First-principles data

We ran rev-vdW-DF2 on Hf in place of one Rh atom 0.7 Å below the stepped Rh(211) surface and found that its signed vertical distance of Hf above the clean slab's top atoms is -0.53 angstrom, its deviation of the hafnium atom from the regular lattice position is 0.18 angstrom, its minimum Hf–Rh interatomic distance is 2.65 angstrom, its q_Bader(Hf) is 1.53 e and its maximum host-atom displacement is 0.06 angstrom.